DFT results

We ran r2SCAN+rVV10 on C12H12Cl3N2Sb (space group P-1) and found that its electrons per atom (filled shells, Sb 5s) is 1.9, its band centre from the valence band top (filled shells, Sb 5s) is -7.01 eV, its electrons per atom (filled shells, Sb 5p) is 1.7, its band centre from the valence band top (filled shells, Sb 5p) is -3.68 eV, its electrons per atom (filled shells, Cl 3p) is 5.5 and its band centre from the valence band top (filled shells, Cl 3p) is -2.10 eV. We ran r2SCAN+rVV10 on tetragonal CH$_3$EuO$_7$S (space group P4$_1$) and found that its field gradient Vzz (C) is 4.43 ×10²¹ V/m², its field gradient's asymmetry (C) is 0.56, its field gradient Vzz (S) is 1.01 ×10²¹ V/m², its field gradient's asymmetry (S) is 0.32, its quadrupole coupling size (S) is 1.69 MHz and its highest NQR line (S) is 0.858 MHz.